{"compound": "O-covered Mo(110) (0.50 ML, threefold sites, 2×1)", "system": "C atom (in C4H10Al; bonded to 2 H, C and Al; one of 2 alike) of reacted AlEt3 (split into C4H10Al (on O) and C2H5 (on Mo)), coverage 0.89 per nm²", "method": "PBEsol ΔSCF on r2SCAN+rVV10 geometries", "remark": "its lab check passed, but had no case like this; other products may be lower", "core-level C 1s binding energy (from the Fermi level, calibrated to one measured line) [eV]": 283.25}
{"compound": "amorphous SiO₂ after drying, with 1.4 free OH/nm² and exposed, strained Si centers", "system": "C atom (in C5H9O2; bonded to 3 H and C; one of 3 alike) of reacted tBuCOOH (split into C5H9O2 (on Si) and H (on O)), coverage 0.69 per nm²", "method": "HSE06 ΔSCF on r2SCAN+rVV10 geometries", "remark": "its lab check passed, but had no case like this; one small patch, and a learned potential made the glass; the surface is metastable, as it has a lower form; other products may be lower", "core-level C 1s binding energy (from the vacuum level of the adsorbate-free surface, calibrated to one measured line) [eV]": 290.75}
{"compound": "Ru(0001), with a quarter layer of O in hcp hollows (2×2)", "system": "C atom (bonded to 3 H and N; C-N 1.45 Å; one of 3 alike) of intact adsorbed Al(NMe2)3, coverage 0.99 per nm²", "method": "PBEsol ΔSCF on r2SCAN+rVV10 geometries", "remark": "its lab check passed, but had no case like this", "core-level C 1s binding energy (from the Fermi level, calibrated to one measured line) [eV]": 285.28}
{"compound": "hydroxyl-covered wurtzite-type ZnO(0001) bearing 5.6 bridge-bonded OH groups per square nanometer", "system": "C atom (in C2F3O2; bonded to 3 F and C) of the adsorbed product of the step OH* + CF3COOH → O2CCF3* + H2O, coverage 0.92 per nm²", "method": "PBEsol ΔSCF on r2SCAN+rVV10 geometries", "remark": "its lab check passed, but had no case like this; the slab has an unscreened polarization field; the slab's own field lowers the top's lines by roughly 0.2 eV against the substrate's; the product may have lower forms; less sure, as electrons probably drifted into a level that the hole pulls down", "core-level C 1s binding energy (from the vacuum level of the adsorbate-free surface, calibrated to one measured line) [eV]": 295.83}